When indium(I) selenide(0001) surface [No. 194] (16.9 Å film) is calculated with r2SCAN-L, the calculated energy band gap is 0.00 eV.
When IrRh2NiAl4(10-10) surface [No. 166] (3.6 Å film) is calculated with DFT-r2SCAN, the calculated energy band gap is 0.00 eV.
We ran HSE12 on a sheet of Mo2SeTe3 [P2/m] (1 layer) and found that its calculated energy band gap is 1.74 eV.
We ran HSEsol on a sheet of NbW2Mo2S10 [Cm] (2 layers) and found that its calculated energy band gap is 0.00 eV.
When Co2PtNiCu4 [No. 156] is calculated with HISS, the calculated energy band gap is 0.00 eV.
We ran DFT-PBEsol on PdCu3(100) surface [No. 139] (9.2 Å film) and found that its calculated energy band gap is 0.00 eV. When bulk PdCu3 (Fm-3m) is measured, the band gap is 0 eV (a metal, no gap).
When BaFeN3 [No. 12] is calculated with DFT-HSE06 (remark: doubtful), the calculated energy band gap is 0.34 eV.
When InGa4N2As3(11-20) surface [No. 160] (5.6 Å film) is calculated with HSEsol (remark: doubtful: the cell's symmetry or starting geometry may have kept it from a lower structure), the calculated energy band gap is 1.17 eV.
We ran DFT-HSE06 on BaCu(11-20) surface [No. 166] (8.7 Å film) and found that its calculated energy band gap is 0.00 eV.
When K2GeI4 [Fmmm] is calculated with PBEsol+D3, the calculated energy band gap is 0.94 eV.
When the (100) surface of Ta4N5 [I4/m] (3.4 Å film) is calculated with DFT-PBEsol, the calculated energy band gap is 0.00 eV.
We ran DFT-HSE06 on a (001)-oriented film of PbF3 (about 9 Å thick, with Cl for the outermost F) and found that its calculated energy band gap is 3.33 eV.
We ran HSE03 on the (11-20) surface of CaScCu2Ge2 [P-3m1] (8.4 Å film) and found that its calculated energy band gap is 0.00 eV.
We ran HSE06@PBE on InGaAl2P2Sb2 [No. 8] and found that its calculated energy band gap is 0.62 eV.
We ran DFT-HSE06 on Ba2La2SbAs [No. 63] and found that its calculated energy band gap is 0.00 eV.
When HfRhGe [No. 189] is calculated with DFT-HSE06, the calculated energy band gap is 0.00 eV.
When LaScAgGa [No. 216] is calculated with HISS, the calculated energy band gap is 0.00 eV.
We ran DFT-HSE06 on ZnInPS [No. 8] and found that its calculated energy band gap is 1.71 eV.
We ran DFT-PBEsol on a (0001)-oriented film of Pt3Au2 (about 12 Å thick ({111} on the underlying cubic axes), with Ni for the outermost Pt) and found that its calculated energy band gap is 0.00 eV.
We ran DFT-HSE06 on Ni2CuIn2(11-20) surface [No. 156] (8.4 Å film) and found that its calculated energy band gap is 0.00 eV.
We ran HISS+SOC on ordered Rb0.8K0.2F [No. 139] and found that its calculated energy band gap is 8.60 eV.
When monoclinic aluminum niobate(110) surface (7.2 Å film) is calculated with DFT-PBEsol, the calculated energy band gap is 3.74 eV.
We ran SG4 on TiMo8 [No. 12] and found that its calculated energy band gap is 0.00 eV.
We ran DFT-r2SCAN on MgZrCo2(110) surface [No. 225] (8.6 Å film) and found that its calculated energy band gap is 0.00 eV.
We ran HSE12 on CsBeCl3 [C2/m] and found that its calculated energy band gap is 7.40 eV.
When Cs2KHSe2O8 [No. 12] is calculated with DFT-HSE06, the calculated energy band gap is 6.09 eV.
We ran HSEsol on NbW3Mo6(100) surface [No. 11] (14.9 Å film) and found that its calculated energy band gap is 0.00 eV.
We ran N12 on Na4UO5(001) surface [No. 87] (6.9 Å film) and found that its calculated energy band gap is 1.58 eV.
We ran r2SCAN+D3(BJ)-ATM on lanthanum monoxide(001) surface [No. 217] (11.1 Å film) and found that its calculated energy band gap is 0.00 eV. Measurements on bulk LaO (NaCl type, Fm-3m) find a band gap of 0 eV (metallic, no gap).
When ordered SnS0.2Se0.8(100) surface [No. 12] (12.1 Å film) is calculated with DFT-r2SCAN (remark: doubtful: the cells may differ in a second way, such as a distortion that only some of them made, so their differences needn't come from the stated change), the calculated energy band gap is 0.95 eV.
We ran DFT-r2SCAN on K2PdTe2 [Immm] and found that its calculated energy band gap is 0.66 eV.
We ran DFT-r2SCAN on La2Bi2O4TeSe [No. 6] and found that its calculated energy band gap is 2.07 eV.